compound  symmetry  system  method  result
FeBa2Te3  P-6, #174  -  r2SCAN  largest spin moment on one atom 3.374 μB
ordered Sn0.25Ge0.5Si0.25O2  C2, #5  +3% (100) biaxial strain, out-of-plane dimension fixed  SevenNet-0 (machine-learned potential)  energy relative to the unstrained cell 3.358 meV/atom; mean in-plane stress, positive in tension 1.060 GPa